{"compound": "ThCr2Si2-type Ir2TbSi2 (100) surface", "system": "8.1 Å slab", "method": "DFT (r2SCAN)", "density of states N(E) averaged over approximately EF ± 0.2 eV [states/eV per atom]": 0.670, "electron spin polarization in an energy window around EF [%]": -10.16, "maximum atom-resolved spin moment [μB]": 5.844}
{"compound": "NbPt8", "space_group": "I4/mmm", "method": "rMS-RPBEl", "density of states N(E) averaged over approximately EF ± 0.2 eV [states/eV per atom]": 0.878}